- YRh3Ge2 (P6/mmm): r2SCAN zz component of the Y electric-field-gradient tensor in its principal axis system 1.70 ×10²¹ V/m², yttrium electric field gradient (EFG) asymmetry parameter 0.00, zz component of the Rh electric-field-gradient tensor in its principal axis system 4.06 ×10²¹ V/m², rhodium electric field gradient (EFG) asymmetry parameter 0.51, zz component of the Ge electric-field-gradient tensor in its principal axis system -10.4 ×10²¹ V/m², germanium electric field gradient (EFG) asymmetry parameter 0.00
- tetragonal La5Ru2Ir (I4/mcm): r2SCAN ωp 2.62 eV, rms band velocity at the Fermi level 2.87 ×10⁵ m/s, ρ·λ 22.5 ×10⁻¹⁶ Ω m², minimum plasma energy ħω_p 2.48 eV, largest intraband plasma frequency 2.90 eV, ρλ product along the best axis 18.9 ×10⁻¹⁶ Ω m²
- Ni2FeV3(PO4)6 (P1): r2SCAN+U E_form -2.32 eV atom⁻¹
- monoclinic Ni5(TeO3)4Br2 (C2/c): r2SCAN+U+rVV10 zz component of the Br electric-field-gradient tensor in its principal axis system -12.8 ×10²¹ V/m², bromine electric field gradient (EFG) asymmetry parameter 0.83, absolute value of eQV_zz/h at the bromine nucleus 95.5 MHz, frequency of the uppermost Br NQR line 52.9 MHz
- rhombohedral ScNi12B6 (R-3m): r2SCAN Bader partial charge averaged over Sc sites 1.75 e, Bader partial charge averaged over Ni sites -0.02 e, Bader partial charge averaged over B sites -0.26 e
- tetragonal La3YbCu2O8 (P4mm): r2SCAN+U Yb 4f orbital occupancy per atom 13.1, centroid of the occupied Yb 4f PDOS (E_VBM = 0) -1.33 eV, Cu 3d orbital occupancy per atom 9.2, centroid of the occupied Cu 3d PDOS (E_VBM = 0) -3.99 eV, O 2p orbital occupancy per atom 4.8, centroid of the occupied O 2p PDOS (E_VBM = 0) -1.91 eV
- hexagonal Ir2B (P6_3/mmc): r2SCAN atomic volume 11.8 Å³/atom
- monoclinic CaIrF6 (C2/m): r2SCAN zz component of the Ca electric-field-gradient tensor in its principal axis system -1.62 ×10²¹ V/m², calcium electric field gradient (EFG) asymmetry parameter 0.14, absolute value of eQV_zz/h at the calcium nucleus 1.59 MHz, frequency of the uppermost Ca NQR line 0.341 MHz
- monoclinic La8AuIn2 (C2/m): r2SCAN atomic volume 32.7 Å³/atom
- cubic Ca12Zn6Ga (Im-3): r2SCAN real relative permittivity (n² − k²) at 633 nm -11, ε2 at 633 nm 9.8
- rhombohedral KLi2Np3S8 (R3m): r2SCAN+rVV10 shifted to the HSE06 gap n∞ 2.59, high-frequency relative permittivity 6.71, index of refraction n for 589 nm light 2.59, double refraction at long wavelengths 0.446, Δn at 589 nm 0.377, direct absorption onset at α = 1 μm⁻¹ 1.40 eV
- monoclinic LiPtCl4 (C2/c): r2SCAN+rVV10 CBM effective mass 17.00 m_e